## CH₃CHOH/Ir(111) precovered with hfac at a density of 1.9 nm⁻², 1.61 nm² cell, hfac: hexafluoroacetylacetonate
optB88-vdW//rev-vdW-DF2 results
remark: the same calculation in rev-vdW-DF2 missed its lab check on clean surfaces; the clean surface's cell may differ in width
E_ads − E_ads(clean surface), positive if weaker: -0.05 eV

## CHOH(ads) on Ru(0001) (1.9 CH3C5H4/nm² preadsorbed), 1.59 nm² cell
r2SCAN+rVV10//rev-vdW-DF2 results
remark: the same calculation in rev-vdW-DF2 missed its lab check on clean surfaces; an adsorbed state may be short-lived; the clean surface's cell may differ in width
E_ads − E_ads(clean surface), positive if weaker: 0.08 eV

## NH₂ coadsorbed with acac on Mo(110) (acac preadsorbed at 2.3 nm⁻²), 1.75 nm² cell, acac: acetylacetonate
rev-vdW-DF2 results
remark: this method missed its lab check on clean surfaces; the layer rearranges into a lower form than its reference; the clean surface's cell may differ in width
E_ads − E_ads(clean surface), positive if weaker: 0.17 eV